Crystal & Space group & Theory & Remark & Result \\
\hline
TaGe₂(101̄0) (P6₂22)/HfZrO₄(101) (P1̄) [baddeleyite (-101)] & - & r²SCAN+rVV10 with HSE06 band edges & this method failed a lab check: a barrier's change between two metals on one substrate & Schottky barrier height for electrons 1.34 eV; Schottky barrier height for holes 4.03 eV \\
Hf₃SnO₈ & P2 & r2SCAN meta-GGA & - & compression modulus 191 GPa \\
film of MoSi₂(001) (I4/mmm) on RuSi(100) (P2₁3) & - & r²SCAN+rVV10 & - & closest atomic contact across the interface 2.26 Å; interface dipole potential -0.0193 eV \\
Ca(OH)2 on arsenene & - & r²SCAN+rVV10 with HSE06 band edges & this method failed a lab check: barrier for holes & valence band step from Ca(OH)₂ to arsenene 0.525 eV \\